| formula | space group | case | method | remark | result |
|---|---|---|---|---|---|
| YVO<sub>4</sub> (100) (I4<sub>1</sub>/amd)/GeSb<sub>2</sub>Te<sub>4</sub> (0001) (R-3m) interface | - | - | r2SCAN+rVV10 | - | W<sub>sep</sub> 0.306 J/m²; shortest distance across the interface 3.09 angstrom; interface dipole 0.00357 eV |
| TmMg (110) (Pm-3m)/Ge<sub>2</sub>Sb<sub>2</sub>Te<sub>5</sub> (0001) (P-3m1) interface | - | - | r2SCAN+rVV10 | this method failed a lab check: work of separation | W<sub>sep</sub> 1.70 J/m² |
| cubic Ba1 O3 Ta1 | No. 221 | (100) surface plane | r2SCAN | - | surface energy γ 1.28 J/m² |
| PbSe (111) (Fm-3m)/ZnS (0001)A (P6<sub>3</sub>mc) [4H polytype] interface, coincidence cell 2 | - | - | r2SCAN+rVV10 | - | W<sub>sep</sub> 0.305 J/m²; shortest distance across the interface 2.40 angstrom; interface dipole -0.388 eV |
| ZrO<sub>2</sub> (110) (Fm-3m)/Nb<sub>2</sub>O<sub>5</sub> (100) (C2/c) junction | - | - | r2SCAN+rVV10 with HSE06 band edges | - | valence band lineup (film measured from the substrate) -0.174 eV; conduction band lineup (film measured from the substrate) 0.715 eV |
| LaYO<sub>3</sub> (001) (Pnma)/ZnTe (110) (F-43m) junction | - | - | r2SCAN+rVV10 with HSE06 band edges | - | valence band lineup (film measured from the substrate) -2.01 eV; conduction band lineup (film measured from the substrate) 2.31 eV |
| Pnnm CuSe2(010) on I4/mmm RbAgO(101) | - | - | r2SCAN+rVV10 | this method failed a lab check: work of separation | W<sub>sep</sub> 0.378 J/m² |
| SrSn<sub>2</sub>As<sub>2</sub> (0001) (R-3m)/Zr<sub>5</sub>Ge<sub>3</sub> (0001) (P6<sub>3</sub>/mcm) interface | - | - | r2SCAN+rVV10 | - | W<sub>sep</sub> 1.85 J/m²; shortest distance across the interface 2.80 angstrom; junction contact potential 0.678 eV |